Simulation summary

* O/Cu(110) with 1.4 O atoms nm⁻² adsorbed on the originally clean surface, periodic surface cell, 0.72 nm² in area: r2SCAN+rVV10 (remark: from a provisional projection) ICOHP_avg,before of retained Cu–Cu back bonds for surface Cu that ends up bonded to 1 added O -0.89 eV, ⟨ICOHP⟩ of intact Cu–Cu backbonds, after modification, surface Cu with 1 added O -0.75 eV